Calculated properties

## RbHg2Br5 (#11)
r2SCAN+rVV10 results
rubidium electric field gradient (V_zz): 2.11 ×10²¹ V/m²
electric field gradient asymmetry η at the rubidium nucleus: 0.08
magnitude of the Rb quadrupole coupling constant: 6.81 MHz
highest NQR transition frequency for Rb: 3.41 MHz

## Sc3Br7Cl (#8)
r2SCAN+rVV10 results
chlorine electric field gradient (V_zz): -1.29 ×10²¹ V/m²
electric field gradient asymmetry η at the chlorine nucleus: 0.06
magnitude of the Cl quadrupole coupling constant: 2.54 MHz
highest NQR transition frequency for Cl: 1.27 MHz

## Ba3In2I8 (#12)
r2SCAN+rVV10 results
indium electric field gradient (V_zz): -2.21 ×10²¹ V/m²
electric field gradient asymmetry η at the indium nucleus: 0.93
magnitude of the In quadrupole coupling constant: 41.3 MHz
highest NQR transition frequency for In: 6.38 MHz

## NiPd3 (#194)
r²SCAN results
nickel electric field gradient (V_zz): -0.29 ×10²¹ V/m²
electric field gradient asymmetry η at the nickel nucleus: 0.00
magnitude of the Ni quadrupole coupling constant: 1.13 MHz
highest NQR transition frequency for Ni: 0.565 MHz

## RaBe2As2 (I4/mmm)
r²SCAN results
radium electric field gradient (V_zz): -16.8 ×10²¹ V/m²
electric field gradient asymmetry η at the radium nucleus: 0.00
beryllium electric field gradient (V_zz): 0.00 ×10²¹ V/m²
arsenic electric field gradient (V_zz): -1.90 ×10²¹ V/m²
electric field gradient asymmetry η at the arsenic nucleus: 0.00
magnitude of the As quadrupole coupling constant: 14.3 MHz

## Li4Hg3Bi (#139)
r²SCAN results
lithium electric field gradient (V_zz): 0.04 ×10²¹ V/m²
bismuth electric field gradient (V_zz): 12.4 ×10²¹ V/m²
electric field gradient asymmetry η at the bismuth nucleus: 0.00
magnitude of the Bi quadrupole coupling constant: 126 MHz
highest NQR transition frequency for Bi: 21.0 MHz

## BaSiH6 (#166)
r²SCAN results
barium electric field gradient (V_zz): -1.32 ×10²¹ V/m²
electric field gradient asymmetry η at the barium nucleus: 0.00
magnitude of the Ba quadrupole coupling constant: 7.55 MHz
highest NQR transition frequency for Ba: 3.77 MHz
silicon electric field gradient (V_zz): -1.12 ×10²¹ V/m²
electric field gradient asymmetry η at the silicon nucleus: 0.00

## LaYbOs2Si2 (#99)
r²SCAN results
lanthanum electric field gradient (V_zz): -9.06 ×10²¹ V/m²
electric field gradient asymmetry η at the lanthanum nucleus: 0.00
magnitude of the La quadrupole coupling constant: 45.1 MHz
highest NQR transition frequency for La: 9.67 MHz

## Sr2HfTcO6 (#225)
r²SCAN results
oxygen electric field gradient (V_zz): 3.22 ×10²¹ V/m²
electric field gradient asymmetry η at the oxygen nucleus: 0.08
magnitude of the O quadrupole coupling constant: 1.99 MHz
highest NQR transition frequency for O: 0.598 MHz

## MgAuAl4Ge2 (#166)
r²SCAN results
magnesium electric field gradient (V_zz): 0.18 ×10²¹ V/m²
electric field gradient asymmetry η at the magnesium nucleus: 0.00
magnitude of the Mg quadrupole coupling constant: 0.863 MHz
highest NQR transition frequency for Mg: 0.259 MHz
germanium electric field gradient (V_zz): 0.92 ×10²¹ V/m²
electric field gradient asymmetry η at the germanium nucleus: 0.00

## RbV2Br6 (C2/m)
r2SCAN+U+rVV10 results
rubidium electric field gradient (V_zz): -3.02 ×10²¹ V/m²
electric field gradient asymmetry η at the rubidium nucleus: 0.07
magnitude of the Rb quadrupole coupling constant: 9.75 MHz
highest NQR transition frequency for Rb: 4.88 MHz
vanadium electric field gradient (V_zz): 3.26 ×10²¹ V/m²
electric field gradient asymmetry η at the vanadium nucleus: 0.03

## HgN2Br2 (C2/m)
r2SCAN+rVV10 results
nitrogen electric field gradient (V_zz): -11.5 ×10²¹ V/m²
electric field gradient asymmetry η at the nitrogen nucleus: 0.01
magnitude of the N quadrupole coupling constant: 5.68 MHz
highest NQR transition frequency for N: 4.27 MHz
bromine electric field gradient (V_zz): 41.7 ×10²¹ V/m²
electric field gradient asymmetry η at the bromine nucleus: 0.09

## GaHfTa2N2 (#194)
r²SCAN results
gallium electric field gradient (V_zz): -13.7 ×10²¹ V/m²
electric field gradient asymmetry η at the gallium nucleus: 0.00
magnitude of the Ga quadrupole coupling constant: 56.6 MHz
highest NQR transition frequency for Ga: 28.3 MHz
hafnium electric field gradient (V_zz): -1.02 ×10²¹ V/m²
electric field gradient asymmetry η at the hafnium nucleus: 0.00

## ScRh4CuGa2 (P4/mmm)
r²SCAN results
scandium electric field gradient (V_zz): -0.13 ×10²¹ V/m²
electric field gradient asymmetry η at the scandium nucleus: 0.00
magnitude of the Sc quadrupole coupling constant: 0.668 MHz
highest NQR transition frequency for Sc: 0.143 MHz
rhodium electric field gradient (V_zz): -2.63 ×10²¹ V/m²
electric field gradient asymmetry η at the rhodium nucleus: 0.18

## CdPtPuO6 (P-31c)
r²SCAN results
cadmium electric field gradient (V_zz): -2.41 ×10²¹ V/m²
electric field gradient asymmetry η at the cadmium nucleus: 0.00
oxygen electric field gradient (V_zz): 10.2 ×10²¹ V/m²
electric field gradient asymmetry η at the oxygen nucleus: 0.80
magnitude of the O quadrupole coupling constant: 6.34 MHz
highest NQR transition frequency for O: 1.73 MHz

## Pd12Cu6Te (#148)
r²SCAN results
copper electric field gradient (V_zz): 0.60 ×10²¹ V/m²
electric field gradient asymmetry η at the copper nucleus: 0.72
magnitude of the Cu quadrupole coupling constant: 3.20 MHz
highest NQR transition frequency for Cu: 1.73 MHz
tellurium electric field gradient (V_zz): 5.58 ×10²¹ V/m²
electric field gradient asymmetry η at the tellurium nucleus: 0.00

## Y3AlO (#63)
r²SCAN results
aluminum electric field gradient (V_zz): 2.94 ×10²¹ V/m²
electric field gradient asymmetry η at the aluminum nucleus: 0.36
magnitude of the Al quadrupole coupling constant: 10.4 MHz
highest NQR transition frequency for Al: 3.05 MHz
oxygen electric field gradient (V_zz): 0.87 ×10²¹ V/m²
electric field gradient asymmetry η at the oxygen nucleus: 0.28

## La5Ag2N2 (#46)
r2SCAN+rVV10 results
silver electric field gradient (V_zz): 8.01 ×10²¹ V/m²
electric field gradient asymmetry η at the silver nucleus: 0.33

## Ca2MgCu2 (#71)
r²SCAN results
calcium electric field gradient (V_zz): 0.79 ×10²¹ V/m²
electric field gradient asymmetry η at the calcium nucleus: 0.02
magnitude of the Ca quadrupole coupling constant: 0.782 MHz
highest NQR transition frequency for Ca: 0.168 MHz
magnesium electric field gradient (V_zz): 1.65 ×10²¹ V/m²
electric field gradient asymmetry η at the magnesium nucleus: 0.34

## Rb2SrPuBr8 (#2)
r2SCAN+U results
rubidium electric field gradient (V_zz): 1.98 ×10²¹ V/m²
electric field gradient asymmetry η at the rubidium nucleus: 0.75
magnitude of the Rb quadrupole coupling constant: 6.38 MHz
highest NQR transition frequency for Rb: 3.48 MHz
strontium electric field gradient (V_zz): -8.19 ×10²¹ V/m²
electric field gradient asymmetry η at the strontium nucleus: 0.76

## ScFeSi (#139)
r²SCAN results
silicon electric field gradient (V_zz): 0.63 ×10²¹ V/m²
electric field gradient asymmetry η at the silicon nucleus: 0.00

## MoN (Pm-3m)
r²SCAN results
molybdenum electric field gradient (V_zz): 2.10 ×10²¹ V/m²
electric field gradient asymmetry η at the molybdenum nucleus: 0.00
magnitude of the Mo quadrupole coupling constant: 1.12 MHz
highest NQR transition frequency for Mo: 0.335 MHz
nitrogen electric field gradient (V_zz): 1.20 ×10²¹ V/m²
electric field gradient asymmetry η at the nitrogen nucleus: 0.00

## HfTe3 (#11)
r2SCAN+rVV10 results
hafnium electric field gradient (V_zz): 5.65 ×10²¹ V/m²
electric field gradient asymmetry η at the hafnium nucleus: 0.30
magnitude of the Hf quadrupole coupling constant: 460 MHz
highest NQR transition frequency for Hf: 97.7 MHz

## Rb2PdP2 (#63)
r2SCAN+rVV10 results
phosphorus electric field gradient (V_zz): 4.28 ×10²¹ V/m²
electric field gradient asymmetry η at the phosphorus nucleus: 0.24